Calculated properties

When Pt₂NiMg (P4/mmm) is calculated with DFT (r2SCAN), the formation energy per atom is -0.47 eV atom⁻¹.
We ran r2SCAN+rVV10 on PdFr₂P (Amm2) and found that its formation energy per atom is -0.40 eV atom⁻¹.